rhombohedral Sb2 Se2 Te1 (No. 160), two-dimensional crystal, 1 monolayer | LDA (remark: doubtful) | electron affinity: 5.1 eV
zincblende AlP (110) (No. 216), film 7.7 angstroms in thickness | SCAN | electron affinity: 4.4 eV
rhombohedral Sb1 Sc1 Se1 Te2 (No. 160), two-dimensional crystal, 1 monolayer | PBE+D3(BJ) (remark: doubtful) | electron affinity: 3.4 eV
scheelite-type ZrGeO₄ (001), film 5.3 angstroms in thickness | HSE06@PBE | electron affinity: 3.2 eV
BiSb3Se2Te4, sheet | revPBE | electron affinity: 4.4 eV
Ga1 S3 Sc1, neutral Sc antisite on the Ga site (ScGa) in a sheet, 35-site supercell | PBE (remark: doubtful) | electron affinity: 5.8 eV
1T-HfS₂ (No. 164), two-dimensional crystal, 4-layer | HSE06 | electron affinity: 5.0 eV
chalcopyrite CuInSe2 (I-42d), (110) surface, 6.1 Å film | PBEsol | electron affinity: 4.5 eV [lab value: CuInSe2 (I-42d): electron affinity 4.58 eV]
MoSeTe (R3m), sheet, 1 layer | LDA (remark: doubtful) | electron affinity: 4.5 eV
wurtzite HgS (101̄0), film 3.6 angstroms in thickness | WC | electron affinity: 3.9 eV
Hf3 S1 Se5, two-dimensional crystal | PBE | electron affinity: 4.9 eV
rhombohedral Ag1 F4 La1 (112̄0) (No. 166), film 8.3 angstroms in thickness | PBEsol+D3(BJ) | electron affinity: 2.4 eV
As2 Se3, two-dimensional crystal | PBE | electron affinity: 4.5 eV
trigonal Mo1 S1 Se1 (No. 164), two-dimensional crystal, 1 monolayer | LDA (remark: doubtful) | electron affinity: 4.6 eV
monoclinic AlNbO4 (C2/m), (100) surface, 11.6 Å film | vdW-DF-cx | electron affinity: 4.4 eV
chalcopyrite MgSiAs2 (I-42d), (110) surface, 10.5 Å film | r2SCAN | electron affinity: 4.2 eV